Simulation summary

Within r²SCAN, tetragonal Pt₂CuAl in P4/mmm is found to have a K_0 of 218 GPa.
Within r²SCAN, SrNiSi3 in I4mm is found to have a shear strain at maximum shear stress of 22 % and a τ_ideal on (001) along [100] of 11.86 GPa.
Within PBEsol+DMFT at 600 K with a fixed double counting, paramagnetic, tetragonal MnNi₂ in I4₁/amd is found to have an E_g (DMFT, paramagnetic) of 0.0 eV, a largest instantaneous local magnetic moment along one axis from DMFT of 3.66 μ_B and a maximum persistent local magnetic moment along one axis in the paramagnetic state (DMFT) of 3.50 μ_B.
The (201) face of monoclinic PbI₂Cl₂ in C2/c was studied in r2SCAN+rVV10 (remark: perhaps lowered by a distortion), where its E_surf equals 0.13 J/m².
Within r2SCAN+U, monoclinic LiFeBO₃ in C2/c is found to have a mass density of 3.19 g/cm³.
Within r2SCAN+rVV10, tetragonal Cs₂PbBr₄ in I4/mmm is found to have a K_0 of 17 GPa.
monoclinic AgCr₃O₈ in C2/m was studied in r2SCAN+U, where its magnetization allowing for noncollinear spins equals 0.00 T and its E_FM − E_min (minimum over collinear and non-collinear orders) equals 5 meV per magnetic atom.
The (312) surface of CuAsTe in Pnma was studied in r2SCAN+rVV10, where its E_surf equals 0.54 J/m².
Within r2SCAN+rVV10, triclinic NaC₃H₁₀P₂O₇N·H₂O in P-1 is found to have a ΔE_f of -1.09 eV atom⁻¹.
Within the RPA on the volume (on r2SCAN's orbitals), orthorhombic Li₃SrCuN₂ in Imma is found to have a RPA equilibrium volume of 13.84 Å³ per atom.
Within HSE, tetragonal Ca₃Ga₂O₆ in I4/mmm is found to have a magnetic moment of 0.00 μ_B/atom.
Ta2VRu in Fm-3m was studied in r²SCAN, where its ΔE_f equals -0.32 eV atom⁻¹.